First-principles data

Task: estimate the HSE06@PBE result for a two-dimensional (2D) nanosheet of GaInSSe (space group P3m1, no. 156) (3L) (remark: doubtful).
Answer: conduction band minimum below the vacuum level 4.52 eV

Task: estimate the PBEsol+D3(BJ) result for a (100) slab of B<sub>2</sub>Te<sub>5</sub> (space group I4/m, no. 87) (7.6 Å thick).
Answer: conduction band minimum below the vacuum level 3.83 eV

Q: What does DFT-PBEsol give for the (11-20) surface of Li5NCl2 (space group R-3m) (9.0 Å film)?
A: The conduction band minimum below the vacuum level is 1.89 eV.

Q: What does DFT-PBE give for a two-dimensional (2D) nanosheet of Sc<sub>3</sub>BiSe<sub>2</sub>S<sub>4</sub> (remark: doubtful)?
A: The conduction band minimum below the vacuum level is 4.97 eV.

Task: estimate the DFT-HSE06 result for the (010) surface of TiO2 (space group Pnma) (7.5 Å film).
Answer: conduction band minimum below the vacuum level 3.88 eV
Measurements on TiO2 (rutile, P42/mnm) find an electron affinity of 4 eV (single crystal, derived from Au barrier height, assuming effective mass 9 m0, Au Schottky barrier).

Task: estimate the DFT-PBEsol result for a (010) slab of MgCdZn<sub>2</sub>Te<sub>4</sub> (magnesium cadmium zinc telluride) (space group Cm, no. 8) (8.8 Å thick).
Answer: conduction band minimum below the vacuum level 3.54 eV

Task: estimate the PBE+D3(BJ) result for a sheet of Mo2S3Se (space group Pm) (1 layer).
Answer: conduction band minimum below the vacuum level 4.04 eV

Task: estimate the DFT (LDA) result for a two-dimensional (2D) nanosheet of rhombohedral moly disulfide (4L) (remark: doubtful).
Answer: conduction band minimum below the vacuum level 4.46 eV
Experimentally, MoS2 (P63/mmc) has an electron affinity of 4 eV.

Q: What does MS2 give for a (110) slab of zinc-blende gallium mononitride (space group F-43m, no. 216) (7.9 Å thick)?
A: The conduction band minimum below the vacuum level is 4.16 eV.
In experiments on GaN (P63mc), the electron affinity is 4.11 eV.

Task: estimate the DFT (LDA) result for a (110) slab of Sc<sub>3</sub>InN<sub>4</sub> (scandium indium nitride) (space group P4/mmm, no. 123) (11.4 Å thick).
Answer: conduction band minimum below the vacuum level 3.31 eV

Task: estimate the DFT-PBEsol result for a (111) slab of vacancy-ordered double perovskite rubidium hexachlorotellurate(IV) (18.3 Å thick).
Answer: conduction band minimum below the vacuum level 3.58 eV

Task: estimate the DFT-PBEsol result for a (10-10) slab of Cs<sub>2</sub>ClBr (space group R-3m, no. 166) (5.9 Å thick).
Answer: conduction band minimum below the vacuum level 1.43 eV